First-principles data

According to HSE06@PBE, SnPbCa₂O₆ (C2/m) has a calculated VBM–CBM gap of 2.02 eV.
At the GGA-PBEsol level, the L21 AlNi₂Mn(110) surface (thickness t = 4.0 Å) shows a DOS within ~0.2 eV of EF of 0.678 states/eV per atom, a spin polarization P close to the Fermi level of -8.36 % and a maximum local spin moment of 3.538 Bohr magnetons.
At the LDA level, NiPtTe₂ (R3m) shows a Debye temperature derived from elastic moduli of 191.9 K.
At the PBE0 level, Mo₂S₂SeTe (P3m1) shows a calculated largest energy gap near the Fermi level of 1.581 eV and a calculated HOMO-LUMO gap of 1.581 eV.
According to HSE06, GST124 (GeSb₂Te₄) (R3m) has a calculated VBM–CBM gap of 0.39 eV.
At the GGA-PBEsol level, a neutral vacant W site (VW) in a sheet of tungsten diselenide (WSe₂) (calculated in a cell of 36 atoms) shows a workfunction of 4.85 eV.
As measured, ZnO (P63mc) has an ionisation energy of 8 eV (approximate). At the HSE06@PBE level, the (110) surface of ZnO (F-43m) (6.5 Å film) shows an ionization energy of 7.53 eV.
At the GGA-PBEsol level, the VHfO₄(010) surface (Cmmm) (thickness t = 6.6 Å) shows a surface formation energy of 0.56 J/m^2.
As measured, bulk SiC (cubic, F-43m) has a smallest direct gap of 6.0 eV (300 K). At the GGA-PBEsol level, a sheet of SiC (P-6m2) (1 layer) shows a calculated direct band gap of 2.546 eV.
At the rSCAN level, a B substitutional on N (BN) (site 2 of 2) in Hf₅C₂N₃ (C2/m) (1/9 substitution) shows a DOS within ~0.4 eV of EF of 0.228 states/eV per atom.
According to r²SCAN, a neutral Mg vacancy (next to 4 Te) in Mg2Hg3STe4 (Cm) (30-atom cell, from the pure elements) (remark: doubtful: it includes the strain energy of another functional's geometry) has a defect formation energy of 3.77 eV.
According to r²SCAN, In substituting for Cd in Li2AuCd (Fm-3m) (1 in 8) has a substitutional energy of -0.13 eV.
According to r²SCAN, a Sn substitutional on Al (SnAl) (9-fold site) in Al₁₆Ir₇Ti₆ (Fm3̄m) (1/16 substitution) has a DOS within ~0.4 eV of EF of 0.377 states/eV per atom.
According to GGA-PBEsol, a Ge substitutional on As (GeAs) in CuPt-ordered Ga₂AsSb (1/7 substitution) has a substitutional energy of 0.69 eV.
At the GGA-PBE level, the Cu₂Ru(001) surface (I4/mmm) (thickness t = 5.8 Å) shows a surface formation energy of 1.58 J/m^2.
At the rev-vdW-DF2 level, a sheet of 2H-tungsten ditelluride (4L) shows an ionization energy of 4.84 eV.
At the r²SCAN level, a (010)-oriented surface of lanthanum tantalate (LaTaO₄) (P2/c) (thickness t = 17.0 Å) shows an ionization energy of 7.03 eV.
At the optB88-vdW level, ZnMg₅O₆ (P31m) shows an E_form of -2.85 eV per atom.
At the GGA-PBEsol level, the neutral W self-interstitial (Wᵢ) in tungsten phosphide (WP) (P6̄m2) (36-atom cell, W-rich growth conditions) shows a defect formation energy of 8.66 eV.
When Ag (Fm-3m) is measured, the vacancy formation energy is 1.09 eV (length and x-ray expansion). At the r²SCAN level, a neutral Ag vacancy in Ag (Fm-3m) (27-atom cell, from the pure elements) shows a defect formation energy of 0.95 eV.
At the LDA level, iridium (Ir) (Cmcm) shows a DOS within ~0.4 eV of EF of 1.234 states/eV per atom.
Experimentally, bulk LiF (Fm-3m) has a band gap of 14.2 eV (single crystal, direct). According to HSE06@PBE, the (110) surface of LiF (Fm-3m) (4.3 Å film) has a calculated direct band gap of 7.673 eV.
At the LDA level, a neutral vacant C site (VC) (site 7 of 8) in SiC₄ (R3m) (calculated in a cell of 40 atoms) (remark: doubtful) shows a total spin moment per cell of 0.375 Bohr magnetons and a maximum local spin moment of 0.169 Bohr magnetons.
According to GGA-PBEsol, the (101) surface of CaCo2As2 (I4/mmm) (3.7 Å film) has a surface formation energy of 1.19 J/m^2.